Calculated properties

* CaCu3O4 in Cmmm: r2SCAN shifted to the HSE06 gap direct absorption onset at α = 1 μm⁻¹ 3.41 eV, calculated absorption onset energy minus bandgap 0.52 eV, direct absorption onset at α = 10 μm⁻¹ 3.44 eV, direct absorption coefficient at 589 nm 0.00 per μm, ideal PCE at 0.5 μm absorber thickness (direct transitions only) 1.4 %
* NaAg2AlF6 in R-3: r²SCAN average electron effective mass 0.53 m_e
* Sr3EuN2I2 in P3m1: r2SCAN+rVV10 electron DOS mass mde 1.5 m_e, Nc at room temperature 4.7e+19 per cm³, energy distance to the next-lowest conduction band with the same spin orientation 0.49 eV, energy of the opposite-spin conduction band minimum above the CBM 0.32 eV, m*_DOS,h 24 m_e, effective DOS Nv (T = 300 K) 3e+21 per cm³
* Tl2ThSnTe4 in P2/m: r2SCAN with spin–orbit coupling energy separation of the spin-split valence bands 0.00 meV, k-linear spin-splitting coefficient of the valence band 0.00 eV Å, SOC-induced conduction-band spin splitting 0.00 meV, CB spin-splitting coefficient α 0.00 eV Å